Relaxed structures from a DFT study of N on O's site next to Y on Zr's site in HfZrO4 (Pc); polar orthorhombic phase, Hf and Zr in alternate (001) planes, at a 3-fold site of O

They can include metastable forms, forms that only their symmetry keeps from distorting, and reference structures, such as a clean host or a free molecule. Many lattices were held, and may come from another functional. Learned potentials proposed many of the starting structures, and made any amorphous part.

A supercell with the defect (16 Hf, 1 N, 63 O, 1 Y and 15 Zr atoms, charge +3, net moment 1 μB), relaxed in r2SCAN:
96
Lattice="10.5309 0 -0.0159 -0.0154 5.0511 10.1562 5.2654 -10.1022 -0.008" pbc="T T T"
Hf 5.424 -3.94 0.027
Hf 10.653 -3.838 -0.003
Hf 2.883 -1.238 0.024
N 4.659 -7.496 0.934
O 6.731 -5.233 1.247
O 3.929 -4.842 1.21
O 9.358 0.145 1.241
O 11.894 -5.25 1.262
O 9.316 -4.89 1.255
O 6.698 -0.241 1.261
O 1.441 -0.022 1.29
O 4.135 0.151 1.282
O 14.001 -7.356 1.571
O 11.294 -7.913 1.763
O 8.524 -7.268 1.755
O 5.918 -2.95 1.832
O 11.228 -2.852 1.785
O 8.596 -2.168 1.785
O 3.306 -2.124 1.885
Zr 10.346 -6.24 2.524
Zr 13.005 -3.875 2.522
Zr 7.766 -3.848 2.537
Zr 5.139 -1.252 2.572
Zr 10.382 -1.202 2.57
Zr 2.657 1.111 2.624
Zr 7.668 1.053 2.562
Y 5.225 -6.125 2.755
O 11.747 -5.245 3.787
O 9.151 -4.86 3.81
O 1.27 -0.172 3.825
O 6.499 -0.163 3.811
O 9.137 0.203 3.803
O 6.6 -5.075 3.932
O 3.848 -4.805 3.859
O 3.894 0.16 3.851
O 6.985 -7.755 4.068
O 12.39 -7.868 4.268
O 9.691 -7.301 4.278
O 7.148 -2.756 4.346
O 12.434 -2.866 4.37
O 9.806 -2.176 4.359
O 14.973 -7.274 4.475
O 4.552 -2.142 4.451
Hf 8.052 -6.182 5.061
Hf 13.301 -6.201 5.07
Hf 10.701 -3.885 5.056
Hf 5.445 -3.811 5.149
Hf 2.779 -1.2 5.118
Hf 8.089 -1.16 5.082
Hf 5.446 1.223 5.067
Hf 10.696 1.16 5.068
O 11.902 -5.239 6.327
O 9.293 -4.851 6.331
O 14.545 -4.842 6.32
O 6.666 -0.171 6.317
O 11.949 -0.171 6.337
O 4.036 0.239 6.309
O 9.308 0.211 6.34
O 6.671 -5.212 6.369
O 0.727 2.183 6.835
O 3.315 2.89 6.847
O 11.212 -2.869 6.858
O 8.552 -2.157 6.892
O 5.942 2.179 6.865
O 8.537 2.908 6.926
O 5.931 -2.892 6.996
O 3.342 -2.135 6.972
Zr 15.604 -6.262 7.503
Zr 5.141 -1.083 7.49
Zr 10.364 -6.226 7.607
Zr 7.767 -3.879 7.63
Zr 12.967 -3.858 7.578
Zr 10.332 -1.186 7.592
Zr 2.477 1.22 7.61
Zr 7.726 1.2 7.636
O 14.423 -4.849 8.841
O 3.845 0.084 8.835
O 6.584 -5.441 8.85
O 11.775 -5.231 8.885
O 9.136 -4.878 8.911
O 6.444 -0.237 8.887
O 11.67 -0.138 8.86
O 9.083 0.19 8.895
O 12.431 -2.811 9.395
O 9.762 -2.222 9.403
O 4.522 2.808 9.426
O 9.806 2.886 9.401
O 7.057 -2.921 9.508
O 1.943 2.111 9.509
O 7.145 2.168 9.456
O 4.464 -2.225 9.785
Hf 5.507 -4.21 10.003
Hf 13.116 -1.007 10.048
Hf 10.71 -3.878 10.134
Hf 8.047 -1.192 10.128
Hf 8.058 3.851 10.123

A supercell with the defect (16 Hf, 1 N, 63 O, 1 Y and 15 Zr atoms, charge +3, net moment 1 μB), relaxed in HSE06:
96
Lattice="10.5309 0 -0.0159 -0.0154 5.0511 10.1562 5.2654 -10.1022 -0.008" pbc="T T T"
Hf 10.724 -8.925 -0.014
Hf 5.424 -3.932 0.037
Hf 10.649 -3.831 0.006
Hf 2.886 -1.245 0.029
N 4.642 -7.502 0.947
O 3.929 -4.842 1.211
O 9.371 0.128 1.248
O 6.736 -5.225 1.256
O 11.897 -5.236 1.269
O 9.323 -4.902 1.26
O 6.711 -0.23 1.269
O 1.455 -0.005 1.295
O 4.145 0.141 1.291
O 14.003 -7.364 1.573
O 8.531 -7.283 1.743
O 11.3 -7.901 1.752
O 5.933 -2.935 1.819
O 11.241 -2.831 1.769
O 8.61 -2.19 1.768
O 3.321 -2.141 1.869
Zr 10.345 -6.241 2.531
Zr 12.998 -3.872 2.53
Zr 7.764 -3.845 2.548
Zr 5.136 -1.255 2.58
Zr 10.38 -1.202 2.579
Zr 2.662 1.115 2.638
Zr 7.66 1.055 2.576
Y 5.215 -6.112 2.76
O 11.732 -5.236 3.791
O 9.138 -4.874 3.813
O 1.256 -0.161 3.827
O 6.483 -0.15 3.813
O 9.119 0.185 3.804
O 6.587 -5.068 3.94
O 3.828 -4.816 3.861
O 3.881 0.144 3.855
O 6.982 -7.749 4.059
O 12.377 -7.861 4.257
O 9.679 -7.316 4.258
O 7.139 -2.743 4.326
O 9.794 -2.191 4.342
O 14.961 -7.288 4.449
O 12.421 -2.854 4.35
O 4.54 -2.158 4.432
Hf 8.047 -6.185 5.067
Hf 13.303 -6.209 5.076
Hf 10.701 -3.882 5.064
Hf 2.777 -1.208 5.127
Hf 8.088 -1.169 5.092
Hf 5.443 1.231 5.074
Hf 10.691 1.167 5.072
Hf 5.446 -3.804 5.161
O 11.916 -5.227 6.333
O 9.304 -4.863 6.338
O 14.56 -4.856 6.326
O 6.676 -0.161 6.326
O 11.963 -0.161 6.344
O 4.049 0.23 6.312
O 9.323 0.196 6.344
O 6.685 -5.198 6.38
O 11.231 -2.853 6.844
O 0.739 2.201 6.817
O 3.329 2.876 6.835
O 8.571 -2.176 6.88
O 5.955 2.196 6.853
O 8.556 2.892 6.912
O 5.951 -2.868 6.976
O 3.362 -2.154 6.958
Zr 15.606 -6.263 7.512
Zr 5.144 -1.076 7.489
Zr 10.362 -6.226 7.613
Zr 7.769 -3.877 7.64
Zr 12.968 -3.857 7.587
Zr 10.334 -1.191 7.6
Zr 2.474 1.224 7.613
Zr 7.726 1.205 7.644
O 14.423 -4.852 8.847
O 3.825 0.068 8.828
O 6.574 -5.431 8.856
O 11.767 -5.219 8.887
O 9.128 -4.89 8.913
O 6.429 -0.223 8.89
O 11.659 -0.13 8.868
O 9.07 0.178 8.894
O 12.422 -2.798 9.377
O 9.751 -2.234 9.388
O 7.139 2.18 9.439
O 4.513 2.799 9.412
O 9.796 2.875 9.383
O 7.048 -2.914 9.493
O 1.933 2.121 9.488
O 4.458 -2.228 9.816
Hf 5.511 -4.211 10.015
Hf 8.046 -1.194 10.136
Hf 13.106 -1.003 10.053
Hf 8.061 3.848 10.133

A supercell with the defect (16 Hf, 1 N, 63 O, 1 Y and 15 Zr atoms, charge +3, net moment 1 μB), relaxed in PBEsol:
96
Lattice="10.5309 0 -0.0159 -0.0154 5.0511 10.1562 5.2654 -10.1022 -0.008" pbc="T T T"
Hf 5.425 -3.939 0.025
Hf 10.652 -3.837 -0.004
Hf 2.884 -1.239 0.022
N 4.659 -7.501 0.943
O 3.925 -4.844 1.217
O 9.35 0.144 1.249
O 6.731 -5.232 1.253
O 11.89 -5.248 1.269
O 9.314 -4.893 1.262
O 6.692 -0.247 1.267
O 1.436 -0.026 1.297
O 4.133 0.15 1.289
O 14.001 -7.363 1.574
O 11.299 -7.912 1.762
O 8.529 -7.274 1.755
O 5.921 -2.95 1.829
O 11.232 -2.848 1.783
O 8.6 -2.174 1.779
O 3.31 -2.129 1.881
Zr 10.34 -6.241 2.524
Zr 7.762 -3.851 2.535
Zr 12.998 -3.876 2.52
Zr 5.136 -1.253 2.57
Zr 10.377 -1.2 2.567
Zr 7.663 1.046 2.56
Zr 2.653 1.104 2.625
Y 5.212 -6.111 2.75
O 11.744 -5.247 3.789
O 9.147 -4.861 3.813
O 1.268 -0.173 3.828
O 6.496 -0.166 3.815
O 9.135 0.204 3.806
O 6.597 -5.078 3.934
O 3.843 -4.801 3.863
O 3.892 0.159 3.855
O 6.994 -7.762 4.071
O 12.393 -7.872 4.263
O 9.694 -7.296 4.276
O 7.148 -2.758 4.335
O 12.434 -2.869 4.363
O 9.806 -2.175 4.352
O 4.552 -2.14 4.444
O 14.978 -7.268 4.469
Hf 8.052 -6.184 5.062
Hf 13.303 -6.201 5.07
Hf 10.702 -3.886 5.054
Hf 5.446 -3.808 5.15
Hf 2.779 -1.201 5.119
Hf 8.09 -1.161 5.08
Hf 5.449 1.226 5.065
Hf 10.699 1.163 5.066
O 11.902 -5.237 6.334
O 9.294 -4.851 6.339
O 14.545 -4.841 6.328
O 6.668 -0.169 6.324
O 11.949 -0.169 6.344
O 4.035 0.242 6.314
O 9.309 0.212 6.347
O 6.671 -5.208 6.376
O 0.732 2.189 6.833
O 3.32 2.889 6.848
O 11.219 -2.863 6.853
O 8.558 -2.162 6.887
O 5.948 2.184 6.863
O 8.543 2.904 6.922
O 5.939 -2.882 6.99
O 3.348 -2.138 6.97
Zr 15.601 -6.258 7.504
Zr 5.139 -1.077 7.488
Zr 10.361 -6.223 7.605
Zr 7.762 -3.88 7.631
Zr 12.963 -3.857 7.577
Zr 10.328 -1.184 7.589
Zr 2.474 1.22 7.609
Zr 7.725 1.198 7.633
O 14.42 -4.848 8.843
O 3.845 0.084 8.837
O 6.584 -5.443 8.851
O 11.772 -5.228 8.887
O 9.134 -4.877 8.915
O 6.443 -0.238 8.889
O 11.666 -0.137 8.861
O 9.081 0.19 8.898
O 12.433 -2.813 9.391
O 9.763 -2.22 9.397
O 7.146 2.165 9.45
O 4.523 2.81 9.42
O 9.807 2.89 9.395
O 7.059 -2.924 9.502
O 1.943 2.106 9.504
O 4.466 -2.218 9.792
Hf 5.504 -4.208 10.006
Hf 13.113 -1.006 10.049
Hf 10.709 -3.878 10.134
Hf 8.048 -1.193 10.127
Hf 8.058 3.851 10.12

A supercell with the defect (16 Hf, 1 N, 63 O, 1 Y and 15 Zr atoms, charge +3, net moment 1 μB), relaxed in RPBE:
96
Lattice="10.5309 0 -0.0159 -0.0154 5.0511 10.1562 5.2654 -10.1022 -0.008" pbc="T T T"
Hf 5.422 -3.948 0.021
Hf 10.653 -3.842 -0.012
Hf 2.882 -1.24 0.019
N 4.68 -7.509 0.957
O 6.72 -5.246 1.247
O 3.919 -4.841 1.215
O 9.337 0.153 1.234
O 11.883 -5.268 1.259
O 9.303 -4.88 1.254
O 6.677 -0.259 1.255
O 1.419 -0.044 1.29
O 4.119 0.16 1.274
O 14.011 -7.357 1.595
O 11.288 -7.923 1.777
O 8.515 -7.261 1.77
O 11.215 -2.868 1.807
O 8.582 -2.153 1.808
O 5.901 -2.962 1.854
O 3.289 -2.112 1.908
Zr 10.338 -6.24 2.514
Zr 7.762 -3.851 2.526
Zr 13.001 -3.882 2.512
Zr 7.665 1.043 2.543
Zr 5.133 -1.248 2.56
Zr 10.378 -1.198 2.555
Zr 2.642 1.104 2.602
Y 5.226 -6.126 2.755
O 11.754 -5.259 3.776
O 9.157 -4.843 3.801
O 1.277 -0.183 3.815
O 6.509 -0.182 3.802
O 3.898 0.184 3.838
O 9.15 0.229 3.791
O 6.607 -5.082 3.922
O 3.86 -4.789 3.851
O 6.988 -7.763 4.06
O 12.413 -7.886 4.272
O 9.712 -7.273 4.296
O 12.455 -2.89 4.388
O 7.169 -2.778 4.367
O 9.831 -2.147 4.376
O 14.996 -7.244 4.505
O 4.575 -2.111 4.471
Hf 10.7 -3.884 5.046
Hf 8.051 -6.183 5.054
Hf 13.297 -6.197 5.064
Hf 5.442 -3.809 5.142
Hf 2.776 -1.196 5.107
Hf 8.091 -1.155 5.071
Hf 5.45 1.225 5.057
Hf 10.698 1.161 5.062
O 11.885 -5.25 6.323
O 9.279 -4.839 6.328
O 14.527 -4.828 6.317
O 6.655 -0.178 6.311
O 11.934 -0.181 6.333
O 9.292 0.227 6.339
O 4.018 0.256 6.304
O 6.655 -5.221 6.364
O 11.198 -2.88 6.878
O 8.535 -2.144 6.912
O 0.72 2.171 6.858
O 5.931 2.169 6.882
O 3.302 2.899 6.864
O 8.521 2.918 6.949
O 5.91 -2.908 7.028
O 3.326 -2.12 6.99
Zr 15.598 -6.26 7.491
Zr 5.135 -1.083 7.476
Zr 10.357 -6.221 7.597
Zr 7.761 -3.882 7.621
Zr 12.964 -3.858 7.566
Zr 10.326 -1.181 7.578
Zr 2.476 1.215 7.606
Zr 7.72 1.194 7.629
O 6.593 -5.461 8.838
O 14.421 -4.841 8.825
O 11.676 -0.152 8.847
O 3.86 0.092 8.833
O 11.779 -5.246 8.874
O 9.141 -4.866 8.902
O 6.45 -0.259 8.878
O 9.091 0.203 8.887
O 12.458 -2.838 9.413
O 9.784 -2.201 9.414
O 4.541 2.823 9.437
O 9.826 2.907 9.417
O 7.081 -2.944 9.521
O 1.962 2.084 9.528
O 7.161 2.14 9.475
O 4.492 -2.211 9.799
Hf 5.503 -4.213 9.987
Hf 13.121 -1.015 10.043
Hf 10.71 -3.879 10.122
Hf 8.046 -1.194 10.118
Hf 8.054 3.849 10.11
